Calculations on V_O + N near the interface of a-SiO$_{2}$ on a-InGaZnO$_{4}$ (model 2) (within non-crystalline InGaZnO$_{4}$, 2.3 Å from interface no. 1) with HSE06 (remark: one site in one model; the defect moves or rebonds away from this site) yield a net spin moment (charge state +5) of 0.00 μB, a length of the N atom's shortest bond, to O (charge state +5) of 1.226 Å and an intrinsic atomic orbital (IAO) charge of the N atom (charge state +5) of 0.35 e.

With HSE06, we obtain for O_i near the interfaces of the HfO$_{2}$/SiO$_{2}$/Si(110) stack (4.1 Å into the amorphous HfO2 from interface 3, the second interface of SiO2 with HfO2, bonded to 2 Hf + 1 O at charge 0, bonded to 3 Hf at charge -2) (remark: one site in one model) a net spin moment (charge state 0) of 0.00 μB, a length of the O atom's shortest bond, to O (charge state 0) of 1.441 Å and an intrinsic atomic orbital (IAO) charge of the O atom (charge state 0) of -0.42 e.

With HSE06, we obtain for Cu interstitial near the Si$_{4}$O$_{5}$N$_{2}$–Si(001) interface (0.0 Å into the Si from interface 2, bonded to 1 H + 1 N + 1 O + 2 Si at charge +1) (remark: one site in one model) a net spin moment (charge state +1) of 0.00 μB, a length of the Cu atom's shortest bond, to H (charge state +1) of 1.787 Å and an intrinsic atomic orbital (IAO) charge of the Cu atom (charge state +1) of 0.75 e.

With HSE06, we obtain for V_O defect in the interface region of a-Y$_{2}$O$_{3}$ on a-SiO$_{2}$ (at a depth of 3.0 Å in amorphous SiO$_{2}$ from interface 1, 2-fold coordinated by Si) (remark: one site in one model) a net spin moment (charge state 0) of 0.00 μB and a shortest distance across the vacancy, Si-Si (charge state 0) of 2.36 Å.

Calculations on a regular Al atom (as a self-trapping site) near the interface of amorphous Al2O3 on amorphous InGa3Zn2O8 (at a depth of 1.9 Å in amorphous Al$_{2}$O$_{3}$ from interface 2, 4-fold coordinated by O) with HSE06 (remark: one site in one model) yield a net spin moment (charge state 0) of 0.00 μB.

Calculations on Si on Ga's site with added H near the interface of Al2O3 on GaN(0001) (0.9 Å into the GaN from interface 1, the Ga face, (0001), of GaN against Al2O3) with HSE06 (remark: one site in one model; the passivant doesn't stay bonded at the defect) yield a net spin moment (charge state +2) of 0.00 μB.

Calculations on interstitial H near the interface of Al2SiO5 on GaN(0001) (5.1 Å into the GaN from interface 2, the N face, (000-1), of GaN against Al2SiO5, bonded to 1 N at charge +1, bonded to 3 Ga at charge -1) with HSE06 (remark: one site in one model) yield a net spin moment (charge state 0) of 1 μB, an intrinsic atomic orbital (IAO) charge of the H atom (charge state 0) of 0.05 e and a largest Hirshfeld spin of one atom, on H (charge state 0) of 0.36 μB.

With HSE06, we obtain for a Si dangling bond (backed by two Si and one Ge) with B in place of the Si near the interface of HfO2/SiO2 on Si0.75Ge0.25(001) strained to Si (distance into Si$_{0.75}$Ge$_{0.25}$ from interface 1: 0.5 Å (upper (001) face of Si$_{0.75}$Ge$_{0.25}$, SiO$_{2}$ overlayer)) (remark: one site in one model) a net spin moment (charge state 0) of 0.00 μB, a length of the B atom's shortest bond, to Si (charge state 0) of 2.047 Å and an intrinsic atomic orbital (IAO) charge of the B atom (charge state 0) of -0.41 e.

Calculations on V_O defect in the interface region of a-ZrO$_{2}$ on a-SiO$_{2}$ (at a depth of 2.0 Å in amorphous ZrO$_{2}$ from interface 2, 3-fold coordinated by Zr) with HSE06 (remark: one site in one model) yield a net spin moment (charge state 0) of 0.00 μB and a shortest distance across the vacancy, Zr-Zr (charge state 0) of 3.18 Å.

Calculations on vanadium on Mo's site beside O on Se's site in free-standing monolayer 2H-MoSe2 with HSE06 (remark: such sites, shapes and spins missed their lab check) yield a net spin moment (charge +1) of 2 μB, a distance from the V atom to its nearest neighbour, O (charge +1) of 1.95 Å, a Bader charge of the V atom (charge +1) of 1.44 e, a distance from the O atom to its nearest neighbour, V (charge +1) of 1.95 Å, a Bader charge of the O atom (charge +1) of -1.13 e and a net spin moment (charge 0) of 1 μB.

Calculations on an O vacancy near the interface of Hf0.5Zr0.5O2/SiO2 on Si(001) (0.2 Å into the Si from interface 4, the lower (001) face of Si against SiO2, at a site bonded to 2 Si) with HSE06 (remark: one site in one model) yield a net spin moment (charge state -1) of 1 μB, a shortest distance across the vacancy, Si-Si (charge state -1) of 5.34 Å and a largest Hirshfeld spin of one atom, on Si (charge state -1) of 0.53 μB.

Calculations on O vacancy with 2 added H atoms near the amorphous Al$_{2}$O$_{3}$/amorphous SiO$_{2}$ interface (within non-crystalline SiO$_{2}$, 0.5 Å from interface no. 1) with HSE06 (remark: one site in one model) yield a net spin moment (charge state -1) of 1 μB and a largest Hirshfeld spin of one atom, on Al (charge state -1) of 0.29 μB.

With HSE06, we obtain for interstitial O near the monoclinic HfO$_{2}$(001)/amorphous SiO$_{2}$ interface (distance to interface 2 = 5.4 Å, in a-SiO$_{2}$, CN(Si) = 2 at q = 0, CN(Si) = 2 at q = -2) (remark: one site in one model; the defect moves or rebonds away from this site) a net spin moment (charge state -1) of 1 μB, a length of the O atom's shortest bond, to Si (charge state -1) of 1.604 Å, an intrinsic atomic orbital (IAO) charge of the O atom (charge state -1) of -0.92 e and a largest Hirshfeld spin of one atom, on O (charge state -1) of 0.47 μB.

With HSE06, we obtain for interstitial H near the interface of Al2O3 on Ge(001) (4.6 Å into the amorphous Al2O3 from interface 1, the upper (001) face of Ge against Al2O3, bonded to 1 O at charge +1, bonded to 2 Al at charge -1) (remark: one site in one model) a net spin moment (charge state +1) of 0.00 μB, a length of the H atom's shortest bond, to O (charge state +1) of 0.969 Å and an intrinsic atomic orbital (IAO) charge of the H atom (charge state +1) of 0.39 e.

Calculations on Hf_B in free-standing monolayer h-BN with HSE06 (remark: such sites, shapes and spins missed their lab check) yield a net spin moment (charge -1) of 0.0 μB, a distance from the Hf atom to its nearest neighbour, N (charge -1) of 2.01 Å and a Bader charge of the Hf atom (charge -1) of 1.14 e.

With HSE06, we obtain for C on Ga's site with added H near the interface of Si3N4 on the polar faces of GaN (5.7 Å into the GaN from interface 1, the Ga face, (0001), of GaN against Si3N4) (remark: one site in one model) a net spin moment (charge state 0) of 0.00 μB.